Calculated properties

DFT (r2SCAN) run on CaO (space group Fm-3m), in tension along [111], other stresses relaxed (remark: past the first instability in r2SCAN) finished: length of the most stretched Ca–O bond at 50% tensile strain = 2.900 Å